Calculated properties

At the DFT (r2SCAN) level, PbPa2MoO8 [Cmmm] shows an electron effective mass along c of 1.8 m0, an electron effective mass along a of 9.4 m0 and an electron effective mass along b of 26 m0. According to DFT (r2SCAN), Ba2TbO3Cl [P4/nmm] has an electron mass m* in the basal (ab) plane of 0.55 m0 and an electron effective mass along c of 4.9 m0. According to DFT (r2SCAN), Ag6OF4 [Cc] has an electron m* at 9° relative to the a–b plane normal of 0.58 m0, an electron effective mass along b of 0.63 m0 and a conduction-band effective mass at 9° from the a axis of 1.2 m0. At the DFT (r2SCAN) level, BaSr2PbF8 [I4/mmm] shows an electron mass m* in the basal (ab) plane of 1.0 m0 and an electron effective mass along c of 20 m0. According to r²SCAN+rVV10, monoclinic K3USn2Te6 [C2/m, No. 12] has an electron effective mass along b of 2.6 m0, an electron effective mass along a of 3.3 m0 and an electron effective mass perpendicular to the ab plane of 32 m0. According to DFT (r2SCAN), orthorhombic LiAgCu2O2 [Ibam, No. 72] has an electron effective mass along c of 0.87 m0, an electron effective mass along a of 1.1 m0 and an electron effective mass along b of 1.4 m0. At the DFT (r2SCAN) level, orthorhombic KLiPaS3 [Cmcm, No. 63] shows an electron effective mass along a of 4.8 m0, an electron effective mass along c of 7.6 m0 and an electron effective mass along b of 22 m0. According to r²SCAN+rVV10, monoclinic ordered Rb0.5K0.5InBr2 [P2/m, No. 10] has an electron effective mass along c of 0.39 m0, an electron effective mass along b of 0.40 m0 and an electron effective mass perpendicular to the bc plane of 0.67 m0. According to r²SCAN+rVV10, triclinic C20H20Br4I2N4 [P-1, No. 2] has an electron effective mass along b of 1.1 m0, an electron effective mass perpendicular to the bc plane of 4.7 m0 and an effective mass of electrons at an angle of 11° to the crystallographic c axis of 36 m0. According to DFT (r2SCAN), rhombohedral SrBi2O3(TeO3) [R3, No. 146] has an electron mass m* in the basal (ab) plane of 0.84 m0 and an electron effective mass along c of 7.9 m0. According to r²SCAN+rVV10, triclinic AgCdCl6 [P-1, No. 2] has an effective mass of electrons at an angle of 12° to [110] of 19 m0 and an electron m* at 13° relative to the a–b plane normal of 36 m0. According to DFT (r2SCAN), PrNdS2F2 [P4mm] has an electron mass m* in the basal (ab) plane of 0.31 m0 and an electron effective mass along c of 0.93 m0. At the DFT (r2SCAN) level, orthorhombic LaBiO3 [Pnma, No. 62] shows an electron effective mass along a of 1.1 m0, an electron effective mass along c of 1.2 m0 and an electron effective mass along b of 2.0 m0. At the r²SCAN+rVV10 level, tetragonal CsAuBr3 perovskite [I4/mmm] shows an electron mass m* in the basal (ab) plane of 0.12 m0. According to r²SCAN+U+rVV10, monoclinic MgV2I6 [C2/m, No. 12] has an electron effective mass along b of 0.99 m0 and an electron effective mass along c of 1.9 m0. According to r²SCAN+rVV10, K2PbI2F2 [I4/mmm] has an electron mass m* in the basal (ab) plane of 0.65 m0 and an electron effective mass along c of 1.1 m0.